cubic perovskite SrFeO3 (space group Pm-3m), Ta substituting for Sr, 1 in 7 by HSE06 => cell spin magnetic moment 31 μB, highest spin moment of any atom 3.913 μB
MoNbS4 (space group Cm, #8) by PET-OMAD-S (machine-learned potential) (remark: doubtful: it includes the strain energy of another functional's geometry) => formation enthalpy -1.06 eV per atom